DFT results

BF₂ on the (211) surface of rhodium / optB88-vdW//rev-vdW-DF2 (remark: the same calculation in rev-vdW-DF2 missed its lab check) / formation energy (gas-phase references: HF, BH₃, H₂): -3.75 eV
OH-terminated amorphous Al₂O₃ (7.2 OH nm⁻²), reaction Mo(C6H6)2 → Mo(C6H6)* + C6H6 at a full inhibitor layer of (dimethylamino)trimethylsilane (bound by SiMe3(NMe2) + H* → SiC3H9* + C2H7N; 2.7 per nm²), less one molecule per cell,, 1.11 nm² of surface per supercell / rev-vdW-DF2//r²SCAN+rVV10 (remark: not checked against measurements; from a constrained structure, not a true saddle; one patch of a glass that a learned potential made; the slab has a lower form; the true top may be higher) / transition-state energy relative to the adsorbed state: 1.49 eV
amorphous InGaZnO₄, O atom (bonded to 3 In and 1 Zn; 3.77 Å from the defect) at an O vacancy holding one H (charge -1; as H on metal; the missing O was bonded to 2 In and 2 Zn; nearest metals In at 2.0 Å, Zn at 2.0 Å, In at 2.5 Å, Zn at 2.8 Å and Ga at 3.6 Å) / HSE06 on r²SCAN geometries (remark: such values missed their lab check; a learned potential made the glass; it may ionize in a larger cell; metals trap two of the electrons, and in HSE06 such forms are almost never as stable as charge +1; the sign means little, as η is near 1) / C_Q (e²qQ/h) of ¹⁷O: -2.57 MHz
amorphous SiO2 with 4.1 OH per nm², reaction O-H* + O-Hf(NEtMe)3* → (O)2Hf(NEtMe)2* + HNEtMe (later ligand exchange; following O-H* + Hf(NEtMe)4 → O-Hf(NEtMe)3* + HNEtMe; the grafted Hf is bonded to one O of the surface), 1.45 nm² cell / HSE06-D3(BJ)//r²SCAN+rVV10 (remark: not checked against measurements; may be largely strain; one patch of a glass that a learned potential made) / E_rxn to fully separated products: -0.10 eV / reaction energy ΔE before by-product desorption, products adsorbed: -0.64 eV / energy needed to release the adsorbed product into the gas phase: 0.53 eV
isolated neutral Fe–Sr diatomic system, lowest state found, E(AB) − E(A) − E(B) / scalar-relativistic MP2 (remark: not checked against measurements; far from CCSD(T), as second order isn't enough) / E_int at R = 1.2 Å: 35.23 eV / E_int at R = 1.3 Å: 19.35 eV / E_int at R = 1.4 Å: 9.678 eV / E_int at R = 1.5 Å: 7.616 eV
bare (110) face of molybdenum, reaction MoO2Cl2 → MoO2Cl* + Cl* at a full inhibitor layer of hexamethyldisilazane (bound by SiMe3(NHSiMe3) → SiC3H10N* + SiC3H9*; 1.3 per nm²), less one molecule per cell,, 1.54 nm² of surface per supercell / r²SCAN+rVV10 (remark: not checked against measurements) / reaction energy from the separated reactants to the adsorbed products: -5.55 eV
SiH3(NiPr2) adsorbed on bare β-Ga2O3(010), coverage 0.73 per nm², reacted: split into SiC6H16N (on Ga and O) and H (on Ga), 1 Si-H bond opened / rev-vdW-DF2//r²SCAN+rVV10 (remark: not checked against measurements; the surface is metastable, as it has a lower form; other products may be lower) / E_ads for reactive adsorption from the gas phase (negative if exothermic): -3.21 eV
adsorbate-free Co (0001) facet, C atom (in C5MoO5; bonded to O and Mo, and to Co of the surface) of reacted Mo(CO)6 (split into C5MoO5 (on Co) and CO (on Co)), 1.19 nm⁻² coverage / PBEsol ΔSCF on r²SCAN+rVV10 geometries (remark: not checked against measurements; other products may be lower) / C 1s core-level shift (work function of the adsorbate-free surface added) with respect to C bound to O and Mo in gaseous molybdenum hexacarbonyl: -2.63 eV
(0001)-oriented wurtzite-type Ga₀.₆₇Sc₀.₃₃N between Mo-terminated MoN(0001) electrodes at zero bias, 8 cation planes thick, ordered alloy with zigzag chains of the rarer cation, NiAs-type MoN strained to fit the film, single domain / PBEsol with a finer k-mesh on r²SCAN+rVV10 geometries (remark: the same calculation in HSE06 missed its lab check; an interface reacted) / Schottky barrier for electrons ΦBn (P away from the contact): 0.92 eV / φBn at the interface where P points from the film into the electrode: 0.91 eV / depth of the valence-band maximum below the electrode Fermi level (P away from the interface): 2.09 eV / hole barrier Φh at the interface with positive bound polarization charge: 2.10 eV
water-mediated B–F bond cleavage in aqueous [BF₃–F]⁻, in neat water with 3 additional explicit waters, direct route without adduct formation / DLPNO-CCSD(T)/CBS//B3LYP-D4 plus ωB97M-V/SMD solvation (remark: this method missed its lab check; the change with temperature is unreliable) / log10 of the Eyring rate constant per bond (s⁻¹) in pure water at 80 °C: -8.0 / log10 of the Eyring rate constant per bond (s⁻¹) in pure water at 160 °C: -5.0
interstitial H atom located within the sheet of suspended monolayer InSe / rev-vdW-DF2 (remark: not checked against measurements) / binding energy of the free neutral atom to the sheet (positive if bound): 0.92 eV
GaAs (F4̄3m), shear plane (001), shear direction [100], remaining stresses zero / r²SCAN / lowest Christoffel eigenvalue ρv² over all propagation directions at 28% shear strain: 8.0 GPa
bare Ta(110), ordered monolayer of the phosphonic acid C12H27O3P (R-PO(OH)2 → RPO3H* + ½ H2, R = dodecyl), 5.21 molecules per nm², 2 per cell / rev-vdW-DF2 (remark: not checked against measurements) / grafting energy per molecule from the vapour onto the ungrafted surface (favourable when negative): -3.80 eV / SAM formation energy per area vs the unfunctionalized surface and gas-phase precursor (favorable when negative): -19.8 eV/nm² / work function of the bare surface: 5.07 eV
the aqueous cleavage of the Si-Br bond of SiH3-Br by HF2⁻, 3 further explicit waters, etchant at 1 mol/L, associative path / r²SCAN-D4/SMD//B3LYP-D4 (remark: this method missed its lab check; no saddle was found, so a constrained structure stands in for it; in ωB97M-V/SMD it lies below a neighboring minimum, so is no barrier from that side) / Gibbs free energy of the first transition state (Si-F bond formation) relative to the separated reactants at 25 °C: 24.0 kJ/mol
isolated neutral Ni–Ga diatomic system, lowest state found, E(AB) − E(A) − E(B) / scalar-relativistic ωB97M-V (remark: not checked against measurements) / E_int at R = 0.6 Å: 734.8 eV / E_int at R = 0.7 Å: 434.1 eV / E_int at R = 0.8 Å: 259.2 eV / E_int at R = 0.9 Å: 155.9 eV / E_int at R = 1 Å: 95.26 eV / E_int at R = 1.1 Å: 57.94 eV
AlHI₂* → AlI₂* + H* on Al/Sc-terminated Al₃Sc(111) / harmonic transition-state theory on optB88-vdW//rev-vdW-DF2 (remark: the same calculation in rev-vdW-DF2 missed its lab check on barriers) / log10(k1/s⁻¹), forward step, T = 200 °C: 10.0 / log10(k1/s⁻¹), forward step, T = 300 °C: 10.5 / log10(k1/s⁻¹), forward step, T = 400 °C: 10.9 / log10 kb (s⁻¹ per site, unit coverages) at 300 °C: 9.5 / log10 of the reaction probability per incident gas molecule at 300 °C: 0.0